crystal; symmetry; method; modulus of rigidity (G) [GPa]; E [GPa]
BaNa2Si2O6; P21; r²SCAN; 30; 79